Simulation summary

Q: What does a collision-limit estimate on ωB97M(2)//PBE0-D3(BJ) give for the gas-phase reaction Mo(C2Me2)(CO)5 → Mo(C2Me2)(CO)4 + CO (C2Me2: 2-butyne) (remark: not checked against measurements)?
A: The upper-limit estimate of log10(k∞ / s⁻¹) at T = 200 °C is 6.9, the upper-limit estimate of log10(k∞ / s⁻¹) at T = 300 °C is 8.7 and the upper-limit estimate of log10(k∞ / s⁻¹) at T = 400 °C is 10.0.

Q: What does a collision-limit estimate on PBE0-D3(BJ) give for the gas-phase reaction Co(Me-amd)3 → Co(Me-amd)2 + Me-amd (Me-amd: N,N'-dimethylacetamidinato) (remark: not checked against measurements; the functionals disagree widely; a ground state's spin is unsure)?
A: The upper-limit estimate of log10(k∞ / s⁻¹) at T = 200 °C is 4.4, the upper-limit estimate of log10(k∞ / s⁻¹) at T = 300 °C is 7.5 and the upper-limit estimate of log10(k∞ / s⁻¹) at T = 400 °C is 9.7.

Q: What does a collision-limit estimate on ωB97M-V//PBE0-D3(BJ) give for the gas-phase reaction Cu(hfac)(N2) → Cu(hfac) + N2 (hfac: hexafluoroacetylacetonato) (remark: not checked against measurements)?
A: The upper-limit estimate of log10(k∞ / s⁻¹) at T = 200 °C is 9.7, the upper-limit estimate of log10(k∞ / s⁻¹) at T = 300 °C is 11.0 and the upper-limit estimate of log10(k∞ / s⁻¹) at T = 400 °C is 11.9.

Q: What does a collision-limit estimate on ωB97M(2)//PBE0-D3(BJ) give for the gas-phase reaction AsMe2(OiPr) → AsMe2 + OiPr (remark: not checked against measurements)?
A: The upper-limit estimate of log10(k∞ / s⁻¹) at T = 200 °C is -15.4, the upper-limit estimate of log10(k∞ / s⁻¹) at T = 300 °C is -9.4 and the upper-limit estimate of log10(k∞ / s⁻¹) at T = 400 °C is -5.1.

Q: What does a collision-limit estimate on ωB97M(2)//PBE0-D3(BJ) give for the gas-phase reaction ZnMe2(NMe3) → ZnMe2 + NMe3 (remark: not checked against measurements)?
A: The upper-limit estimate of log10(k∞ / s⁻¹) at T = 200 °C is 12.6.

Q: What does a collision-limit estimate on ωB97M(2)//PBE0-D3(BJ) give for the gas-phase reaction [Zn(SH)2]2 → 2 Zn(SH)2 (remark: not checked against measurements)?
A: The upper-limit estimate of log10(k∞ / s⁻¹) at T = 200 °C is 7.5, the upper-limit estimate of log10(k∞ / s⁻¹) at T = 300 °C is 9.5 and the upper-limit estimate of log10(k∞ / s⁻¹) at T = 400 °C is 10.8.

Task: estimate the a collision-limit estimate on PBE0-D3(BJ) result for the gas-phase reaction Hf(NMe2)2(OH)2 → Hf(NMe2)(OH)2 + NMe2 (remark: not checked against measurements).
Answer: upper-limit estimate of log10(k∞ / s⁻¹) at T = 200 °C -20.8, upper-limit estimate of log10(k∞ / s⁻¹) at T = 300 °C -13.9 and upper-limit estimate of log10(k∞ / s⁻¹) at T = 400 °C -9.1

Task: estimate the a collision-limit estimate on CCSD(T)//PBE0-D3(BJ) result for the gas-phase reaction BCl(OiPr)2 → B(OiPr)2 + Cl (remark: not checked against measurements).
Answer: upper-limit estimate of log10(k∞ / s⁻¹) at T = 200 °C -38.9, upper-limit estimate of log10(k∞ / s⁻¹) at T = 300 °C -29.1 and upper-limit estimate of log10(k∞ / s⁻¹) at T = 400 °C -22.2

Task: estimate the a collision-limit estimate on ωB97M-V//PBE0-D3(BJ) result for the gas-phase reaction [Zr(OH)4]2 → 2 Zr(OH)4 (remark: not checked against measurements).
Answer: upper-limit estimate of log10(k∞ / s⁻¹) at T = 200 °C 6.9, upper-limit estimate of log10(k∞ / s⁻¹) at T = 300 °C 9.5 and upper-limit estimate of log10(k∞ / s⁻¹) at T = 400 °C 11.3

Task: estimate the a collision-limit estimate on ωB97M-V//PBE0-D3(BJ) result for the gas-phase reaction Ti(CF3)(OMe)3 → Ti(CF3)(OMe)2 + OMe (remark: not checked against measurements; unsure, as CCSD(T) disagrees; a species has a lower, rearranged form).
Answer: upper-limit estimate of log10(k∞ / s⁻¹) at T = 200 °C -22.8, upper-limit estimate of log10(k∞ / s⁻¹) at T = 300 °C -15.4 and upper-limit estimate of log10(k∞ / s⁻¹) at T = 400 °C -10.1

Task: estimate the a collision-limit estimate on ωB97M(2)//PBE0-D3(BJ) result for the gas-phase reaction GaMe2(OMe) → GaMe2 + OMe (remark: not checked against measurements).
Answer: upper-limit estimate of log10(k∞ / s⁻¹) at T = 200 °C -25.9, upper-limit estimate of log10(k∞ / s⁻¹) at T = 300 °C -18.2 and upper-limit estimate of log10(k∞ / s⁻¹) at T = 400 °C -12.7

Q: What does a collision-limit estimate on r2SCAN-D4//PBE0-D3(BJ) give for the gas-phase reaction Y(MeCp)3 → Y(MeCp)2 + MeCp (remark: not checked against measurements)?
A: The upper-limit estimate of log10(k∞ / s⁻¹) at T = 200 °C is -19.6, the upper-limit estimate of log10(k∞ / s⁻¹) at T = 300 °C is -12.5 and the upper-limit estimate of log10(k∞ / s⁻¹) at T = 400 °C is -7.5.

Q: What does a collision-limit estimate on r2SCAN-D4//PBE0-D3(BJ) give for the gas-phase reaction MoI5 → MoI4 + I (remark: not checked against measurements)?
A: The upper-limit estimate of log10(k∞ / s⁻¹) at T = 200 °C is 8.6, the upper-limit estimate of log10(k∞ / s⁻¹) at T = 300 °C is 10.0 and the upper-limit estimate of log10(k∞ / s⁻¹) at T = 400 °C is 10.9.

Task: estimate the a collision-limit estimate on CCSD(T)//PBE0-D3(BJ) result for the gas-phase reaction CoCp(CO)(NMe3) → CoCp(CO) + NMe3 (remark: not checked against measurements; a ground state's spin is unsure; a large T1 diagnostic).
Answer: upper-limit estimate of log10(k∞ / s⁻¹) at T = 200 °C 10.0, upper-limit estimate of log10(k∞ / s⁻¹) at T = 300 °C 11.4 and upper-limit estimate of log10(k∞ / s⁻¹) at T = 400 °C 12.3

Task: estimate the a collision-limit estimate on r2SCAN-D4//PBE0-D3(BJ) result for the gas-phase reaction SeH(vinyl) → SeH + vinyl (remark: not checked against measurements).
Answer: upper-limit estimate of log10(k∞ / s⁻¹) at T = 200 °C -14.4, upper-limit estimate of log10(k∞ / s⁻¹) at T = 300 °C -8.8 and upper-limit estimate of log10(k∞ / s⁻¹) at T = 400 °C -4.9

Task: estimate the a collision-limit estimate on ωB97M(2)//PBE0-D3(BJ) result for the gas-phase reaction HfPh(OMe)3 → Hf(OMe)3 + Ph (remark: not checked against measurements).
Answer: upper-limit estimate of log10(k∞ / s⁻¹) at T = 200 °C -20.5, upper-limit estimate of log10(k∞ / s⁻¹) at T = 300 °C -13.3 and upper-limit estimate of log10(k∞ / s⁻¹) at T = 400 °C -8.3

Task: estimate the a collision-limit estimate on CCSD(T)//PBE0-D3(BJ) result for the gas-phase reaction AsH2(iPr) → AsH2 + iPr (remark: not checked against measurements).
Answer: upper-limit estimate of log10(k∞ / s⁻¹) at T = 200 °C -8.4, upper-limit estimate of log10(k∞ / s⁻¹) at T = 300 °C -3.7 and upper-limit estimate of log10(k∞ / s⁻¹) at T = 400 °C -0.4

Q: What does a collision-limit estimate on PBE0-D3(BJ) give for the gas-phase reaction AlEt3(NH2Me) → AlEt3 + MeNH2 (remark: not checked against measurements)?
A: The upper-limit estimate of log10(k∞ / s⁻¹) at T = 200 °C is 6.1, the upper-limit estimate of log10(k∞ / s⁻¹) at T = 300 °C is 8.2 and the upper-limit estimate of log10(k∞ / s⁻¹) at T = 400 °C is 9.7.

Q: What does a collision-limit estimate on ωB97M-V//PBE0-D3(BJ) give for the gas-phase reaction B(NH2)(NMe2)2 → B(NH2)(NMe2) + NMe2 (remark: not checked against measurements)?
A: The upper-limit estimate of log10(k∞ / s⁻¹) at T = 200 °C is -30.7, the upper-limit estimate of log10(k∞ / s⁻¹) at T = 300 °C is -21.8 and the upper-limit estimate of log10(k∞ / s⁻¹) at T = 400 °C is -15.6.

Task: estimate the a collision-limit estimate on ωB97M(2)//PBE0-D3(BJ) result for the gas-phase reaction CoCl2(OMe2) → CoCl2 + Me2O (remark: not checked against measurements).
Answer: upper-limit estimate of log10(k∞ / s⁻¹) at T = 200 °C 7.8, upper-limit estimate of log10(k∞ / s⁻¹) at T = 300 °C 9.3 and upper-limit estimate of log10(k∞ / s⁻¹) at T = 400 °C 10.4

Task: estimate the a collision-limit estimate on ωB97M-V//PBE0-D3(BJ) result for the gas-phase reaction TaF4(NEt2) → TaF3(NEt2) + F (remark: not checked against measurements).
Answer: upper-limit estimate of log10(k∞ / s⁻¹) at T = 200 °C -46.4, upper-limit estimate of log10(k∞ / s⁻¹) at T = 300 °C -35.2 and upper-limit estimate of log10(k∞ / s⁻¹) at T = 400 °C -27.3

Q: What does a collision-limit estimate on PBE0-D3(BJ) give for the gas-phase reaction [V(NH2)4]2 → 2 V(NH2)4 (remark: not checked against measurements; a ground state's spin is unsure; at the collision or kT/h limit)?
A: The upper-limit estimate of log10(k∞ / s⁻¹) at T = 300 °C is 13.1 and the upper-limit estimate of log10(k∞ / s⁻¹) at T = 400 °C is 13.1.

Q: What does a collision-limit estimate on PBE0-D3(BJ) give for the gas-phase reaction RuCpCl(CO)2 → RuCl(CO)2 + Cp (remark: not checked against measurements)?
A: The upper-limit estimate of log10(k∞ / s⁻¹) at T = 200 °C is -15.0, the upper-limit estimate of log10(k∞ / s⁻¹) at T = 300 °C is -8.7 and the upper-limit estimate of log10(k∞ / s⁻¹) at T = 400 °C is -4.3.

Q: What does a collision-limit estimate on r2SCAN-D4//PBE0-D3(BJ) give for the gas-phase reaction Si(allyl)F3 → SiF3 + allyl (remark: not checked against measurements)?
A: The upper-limit estimate of log10(k∞ / s⁻¹) at T = 200 °C is -16.0, the upper-limit estimate of log10(k∞ / s⁻¹) at T = 300 °C is -10.0 and the upper-limit estimate of log10(k∞ / s⁻¹) at T = 400 °C is -5.7.

Task: estimate the a collision-limit estimate on ωB97M(2)//PBE0-D3(BJ) result for the gas-phase reaction LaCl2(SMe) → LaCl2 + SMe (remark: not checked against measurements).
Answer: upper-limit estimate of log10(k∞ / s⁻¹) at T = 200 °C -22.2, upper-limit estimate of log10(k∞ / s⁻¹) at T = 300 °C -15.1 and upper-limit estimate of log10(k∞ / s⁻¹) at T = 400 °C -10.2

Task: estimate the a collision-limit estimate on PBE0-D3(BJ) result for the gas-phase reaction MoO2(NH2)2 → MoO2(NH2) + NH2 (remark: not checked against measurements).
Answer: upper-limit estimate of log10(k∞ / s⁻¹) at T = 200 °C -21.7, upper-limit estimate of log10(k∞ / s⁻¹) at T = 300 °C -14.7 and upper-limit estimate of log10(k∞ / s⁻¹) at T = 400 °C -9.8

Q: What does a collision-limit estimate on r2SCAN-D4//PBE0-D3(BJ) give for the gas-phase reaction Ni(CO)3(NCMe) → Ni(CO)3 + MeCN (NCMe: acetonitrile) (remark: not checked against measurements)?
A: The upper-limit estimate of log10(k∞ / s⁻¹) at T = 200 °C is 8.4, the upper-limit estimate of log10(k∞ / s⁻¹) at T = 300 °C is 10.0 and the upper-limit estimate of log10(k∞ / s⁻¹) at T = 400 °C is 11.1.

Q: What does a collision-limit estimate on PBE0-D3(BJ) give for the gas-phase reaction BMe2Cl → BMe2 + Cl (remark: not checked against measurements)?
A: The upper-limit estimate of log10(k∞ / s⁻¹) at T = 200 °C is -39.3, the upper-limit estimate of log10(k∞ / s⁻¹) at T = 300 °C is -29.4 and the upper-limit estimate of log10(k∞ / s⁻¹) at T = 400 °C is -22.4.

Task: estimate the a collision-limit estimate on CCSD(T)//PBE0-D3(BJ) result for the gas-phase reaction AlH2(SiH3) → AlH2 + SiH3 (remark: not checked against measurements).
Answer: upper-limit estimate of log10(k∞ / s⁻¹) at T = 200 °C -15.3, upper-limit estimate of log10(k∞ / s⁻¹) at T = 300 °C -9.8 and upper-limit estimate of log10(k∞ / s⁻¹) at T = 400 °C -5.9

Task: estimate the a collision-limit estimate on ωB97M-V//PBE0-D3(BJ) result for the gas-phase reaction PH2(NH2) → PH2 + NH2 (remark: not checked against measurements).
Answer: upper-limit estimate of log10(k∞ / s⁻¹) at T = 200 °C -18.0, upper-limit estimate of log10(k∞ / s⁻¹) at T = 300 °C -11.8 and upper-limit estimate of log10(k∞ / s⁻¹) at T = 400 °C -7.4

Task: estimate the a collision-limit estimate on PBE0-D3(BJ) result for the gas-phase reaction Cu(iPrCp)2 → Cu(iPrCp) + iPrCp (remark: not checked against measurements; the functionals disagree widely).
Answer: upper-limit estimate of log10(k∞ / s⁻¹) at T = 200 °C -3.3, upper-limit estimate of log10(k∞ / s⁻¹) at T = 300 °C 0.9 and upper-limit estimate of log10(k∞ / s⁻¹) at T = 400 °C 3.9

Q: What does a collision-limit estimate on r2SCAN-D4//PBE0-D3(BJ) give for the gas-phase reaction Ru(dmpd)2 → Ru(dmpd) + dmpd (dmpd: 2,4-dimethylpentadienyl) (remark: not checked against measurements)?
A: The upper-limit estimate of log10(k∞ / s⁻¹) at T = 200 °C is -26.4, the upper-limit estimate of log10(k∞ / s⁻¹) at T = 300 °C is -17.9 and the upper-limit estimate of log10(k∞ / s⁻¹) at T = 400 °C is -11.9.